Calculated properties

- amorphous In-Zn oxide (In:Zn = 1:2), O atom (bonded to 2 In and 1 Zn at 1.99 to 2.18 Å), defect-free, quenched sample 1: LAK on r2SCAN geometries (remark: such values missed their lab check; a learned potential made the glass) quadrupole coupling C_Q of ¹⁷O 3.55 MHz
- a-InGaZnO4 at a low density of 5.24 g/cm³, O atom (bonded to 1 In, 1 Ga and 1 Zn; 3.04 Å from the defect) at interstitial H (charge -1; as H on metal; nearest metals In at 1.8 Å, In at 2.9 Å, Zn at 3.3 Å, In at 3.4 Å and Zn at 3.5 Å): HSE06 on r2SCAN geometries (remark: such values missed their lab check; a learned potential made the glass; usually not the lowest form at this charge) quadrupole coupling C_Q of ¹⁷O 5.06 MHz
- amorphous In-Ga-Zn-O (In:Ga:Zn = 1:4:1), O atom (bonded to 1 In, 1 Ga and 2 Zn; 3.33 Å from the defect) at an O vacancy holding two H (charge 0; as two H on metals; the missing O was bonded to 3 Ga; nearest metals Ga at 1.8 Å, Ga at 2.0 Å, Ga at 2.4 Å, Ga at 2.8 Å and Zn at 3.2 Å): r2SCAN meta-GGA (remark: such values missed their lab check; a learned potential made the glass) quadrupole coupling C_Q of ¹⁷O -2.92 MHz, field-gradient asymmetry η 0.34
- amorphous In-Ga-Zn-O (In:Ga:Zn = 2:1:1), O atom (bonded to 2 In, 1 Ga and 1 Zn; 3.71 Å from the defect) at interstitial H (charge -1; as H on metal; nearest metals In at 1.9 Å, In at 1.9 Å, In at 2.9 Å, Zn at 3.3 Å and Ga at 3.4 Å): LAK on r2SCAN geometries (remark: such values missed their lab check; a learned potential made the glass; usually not the lowest form at this charge) quadrupole coupling C_Q of ¹⁷O 3.01 MHz